First-principles data

HSE06 on r2SCAN geometries gives an O atom (bonded to 2 Ga; to 2 Ga and 1 Zn without the defect; 2.41 Å from the defect) at an O vacancy holding one H (charge -1; as H on metal; the missing O was bonded to 1 In, 2 Ga and 1 Zn; nearest metals Ga at 1.9 Å, Ga at 2.2 Å, In at 2.3 Å, Ga at 2.9 Å and Zn at 3.0 Å) in low-density non-crystalline InGaZnO4 (mass density 4.75 g/cm³) (remark: such values missed their lab check; a learned potential made the glass; metals trap two of the electrons, and in HSE06 such forms are almost never as stable as charge +1) a quadrupole coupling C_Q of ¹⁷O of -5.82 MHz.